DFT results

## h-boron nitride (space group P6_3/mmc), Si at the B position, at the measured lattice, charge 0, spin 1/2, about C3v symmetry, nucleus: B with 3 N at 1.44 to 1.45 Å, 4.4 Å from the atom with the most spin, mean of 3 alike
r2SCAN on HSE06 geometries results
remark: in a test radical the isotropic part was over 25% off the all-electron value
isotropic ¹¹B hyperfine coupling a: 0.23 MHz
axial ¹¹B hyperfine coupling b (A∥ = a + 2b): 0.22 MHz